DFT results

Q: What does DFT-PBEsol give for Ti8Ge (I4/mmm) (+2% uniaxial strain along [110])?
A: The volume per atom is 16.2 Å^3/atom.

Task: estimate the DFT (r2SCAN) result for BaCuFSe (P4/nmm).
Answer: CBM effective mass 0.42 m0

Task: estimate the DFT-PBEsol result for Na2LiTiCl6 (P-3m1).
Answer: net magnetization 0.10 μ_B/atom

Task: estimate the optPBE-vdW result for PtS₆Sn₂ (C2/m) ((001) biaxial strain, ε = -1.5%).
Answer: E_strain 2.649 meV per atom and half-trace of the in-plane stress tensor (compression negative) -1.192 GPa

Q: What does DFT-PBEsol give for RuSZr₆ (P1̄)?
A: The incompressibility is 117 GPa.

Task: estimate the DFT-PBEsol result for B₄Cr₂Mn (Immm).
Answer: volume per atom 7.8 Å^3/atom

Task: estimate the hybrid DFT (HSE06) result for Al₃Nb₂Zn (R3̄m).
Answer: elastic tensor component C33 325.6 GPa, elastic tensor component C44 116.4 GPa, Hill-averaged Poisson ratio 0.200, longitudinal sound velocity vl (polycrystalline) 7.164 km/s, isotropic aggregate VS 4.388 km/s and θD from the mean sound velocity 579.9 K

Task: estimate the r²SCANh result for InRbS₂ (R3̄m).
Answer: calculated lowest direct bandgap 3.175 eV

Task: estimate the mBEEF result for NiPd (Cmcm) (opposite spins on successive (001) layers).
Answer: density of states within about 0.4 eV of the Fermi energy 0.826 states/eV per atom and highest spin moment of any atom 1.154 μB

Task: estimate the DFT-PBEsol result for ZrSc2Pt3Hg3 (Amm2).
Answer: ΔEf -0.72 eV/atom

Task: estimate the DFT-PBEsol result for YAgS2 (C2/m) (remark: without LO-TO splitting).
Answer: highest phonon wavenumber at q = 0 (without LO–TO splitting) 316 cm⁻¹

Task: estimate the hybrid DFT (HSE06) result for AlLa₂O₆Y (R3̄).
Answer: calculated lowest direct bandgap 6.283 eV

Q: What does BEEF-vdW give for Co₂Fe₃ (P3̄m1)?
A: The net magnetization is 2.27 μ_B/atom.

Task: estimate the rVV10 result for PdSe2Br6 (P-1).
Answer: calculated band gap Eg 1.00 eV

Q: What does DFT (r2SCAN) give for CoPt₂ (I4₁/amd) (opposite spins on successive (110) layers)?
A: The net magnetization is 0.00 μ_B/atom.

Task: estimate the MEAM (force field) result for Co₂Fe₂Mn₃ (Cm) (remark: without LO-TO splitting).
Answer: highest phonon wavenumber at q = 0 (without LO–TO splitting) 271 cm⁻¹